r2SCAN predicts that tricopper silicide (Cmmm) has a shear modulus μ of 47.4 GPa, a Young modulus of 129 GPa, a Poisson's ratio σ of 0.36, a crystallographic density D$_{x}$ of 7.77 g cm⁻³, a bulk modulus (K) of 158 GPa and a universal anisotropy index (5G_V/G$_{R}$ + K$_{V}$/K$_{R}$ − 6) of 4.2.
r2SCAN predicts that Cu3 Pd2 Zn3 (Pmmm) has a C11 of 193 GPa, a C12 of 128 GPa, a C13 of 136 GPa, a C22 of 191 GPa, a C23 of 135 GPa and a C33 of 190 GPa.
r2SCAN predicts that BaAl2O4 (Pnma) has a m$_{e}$* of 0.57 m_0.
r2SCAN gives Sc3Mn3Ge2Si (P-62m) a bulk modulus B of 95 GPa.